First-principles data

rVV10 gives C12H12S4 (P21/c) (at 2 GPa) (remark: doubtful: the cell isn't fully relaxed) a wavenumber of the lowest-lying optical phonon at the Brillouin zone centre (negative if imaginary) of 24.08 cm-1.
vdW-DF predicts that CsCl-type LaSb has an electronic density of states near the Fermi level (within about 0.2 eV) of 0.766 states/eV per atom and a mean magnitude of the group velocity on the Fermi surface of 3.331 10⁵ m/s.
SevenNet-l3i5+D3(BJ) (machine-learned potential) predicts that C₈H₂₀AsLiO₄ (C2/c, #15) has a wavenumber of the lowest-lying optical phonon at the Brillouin zone centre (negative if imaginary) of 13.22 cm-1.
PBEsol+U gives CaSnSeO6 (P312) a theoretical direct band gap of 2.492 eV.
DFT-HSE06 predicts that Mn₂O₃ (R-3, #148) (-3% biaxial strain in the (0001) plane, other dimensions held) has a theoretical band gap of 0.2 eV. As measured, unstrained Mn2O3 (ζ, perovskite, P-1) has a band gap of 0.45 eV (direct).
BEEF-vdW gives PdNiGe₂ (P2₁/m, #11) (at 3 GPa) an electronic density of states near the Fermi level (within about 0.2 eV) of 0.348 states/eV per atom.
DFT-PBEsol predicts that CmPt₂ (Fd-3m, #227) (+1% uniaxial strain along [111]) has a unit-cell parameter a of 7.642 angstrom, a density of 18.97 g/cc, a mean distance to the closest neighbouring atom of 2.850 angstrom, a shortest Pt–X distance (X in the first shell) of 2.690 angstrom, a maximum distance from Pt to its first-shell neighbors of 2.713 angstrom and a mean strain normal to the load axis of -0.258 %.
DFT-HSE06 predicts that K₂CeAg₂S₄ (C2/m, #12) (-1.5% uniaxial strain along [001]) has a theoretical direct band gap of 1.687 eV.
DFT-r2SCAN gives CaCuBi (P6₃mc, #186) (remark: doubtful: it relaxed to a cell whose proportions differ from the given one's by over 8%) a theoretical band gap of 0.0 eV.
r²SCAN+SOC predicts that Zr₂CoNiSi₂ (C2/m, #12) (+1.5% uniaxial strain along [100]) has a theoretical band gap of 0.0 eV.
DFT-PBEsol predicts that Nb₁₁W (Immm, #71) (-0.75% uniaxial strain along [010]) has an electronic density of states near the Fermi level (within about 0.4 eV) of 1.294 states/eV per atom, an E_strained − E_unstrained of 0.272 meV atom⁻¹ and a uniaxial stress σ (positive in tension) of -0.518 GPa.
DFT-PBEsol gives Cu₃PSe₄ (I-42m, #121) a c44 of 39.77 GPa, a polycrystalline Poisson's ratio ν (Hill average) of 0.333, a vL (polycrystal) of 4.518 km s⁻¹, a vt (polycrystal) of 2.259 km s⁻¹ and a Debye temperature (elastic) of 277.5 K.
r²SCAN+rVV10 predicts that Rh₆CoNiAl₈ (I4/mmm, #139) (+3% biaxial strain in the (001) plane) has a theoretical band gap of 0.0 eV.
rev-vdW-DF2 predicts that 1T-TiSeS has an electronic density of states near the Fermi level (within about 0.2 eV) of 0.273 states/eV per atom, a mean magnitude of the group velocity on the Fermi surface of 3.350 10⁵ m/s, a Hill-averaged shear modulus GH of 26.75 GPa, a Young's modulus (Voigt–Reuss–Hill average) of 65.00 GPa, a c11 of 120.8 GPa and a c12 of 26.51 GPa.
DFT-r2SCAN predicts that Ag2In2STe3 (C2) has an atomic volume of 31 Å^3/atom.
r²SCAN-L predicts that Ru₂Al₃ (I4/mmm, #139) (+0.75% uniaxial strain along [100]) has an atomic volume of 14 Å^3/atom.
DFT-PBEsol gives ordered SrCd₀.₅Zn₀.₅OTe (P3m1, #156) a c13 of 29.64 GPa, a c33 of 68.15 GPa, a c44 of 22.15 GPa, a polycrystalline Poisson's ratio ν (Hill average) of 0.296, a vL (polycrystal) of 3.814 km s⁻¹ and a vt (polycrystal) of 2.053 km s⁻¹.
DFT-r2SCAN predicts that ordered Ti₁.₅Zr₀.₅BiP (P-6m2, #187) (at 5 GPa) has a theoretical band gap of 0.0 eV.
vdW-DF2 gives Sn₂Te₂Se (Cmc2₁, #36) (on the lattice of Ge2Te2Se) an electronic density of states near the Fermi level (within about 0.2 eV) of 0.380 states/eV per atom.
HSE12s predicts that Co4RhNiAl6 (Imm2) (+0.5% uniaxial strain along [001]) has a total magnetic moment per atom of 0.4 μB/atom.
TM gives Ni₃In₂Te₂ (C2/m, #12) (+1.5% biaxial strain in the (100) plane) an electronic density of states near the Fermi level (within about 0.2 eV) of 0.512 states/eV per atom.
DFT-PBEsol predicts that CoPtCuAl₅ (P4mm, #99) (remark: doubtful: two programs disagree under PBEsol) has a refractive index at 193 nm of 1.186.
DFT-HSE06 predicts that Y3BiO7 (Cmcm) has a theoretical direct band gap of 3.040 eV.
DFT-PBEsol gives Mg5Zr4 (I4/mmm) an atomic volume of 22 Å^3/atom.